Computed values

According to ωB97X-D3(BJ), gaseous Sc(SMe)3⁺ (doublet, rearranged, cation of: tris(methanethiolato)scandium) has a minimum Sc-S distance of 2.302 Å.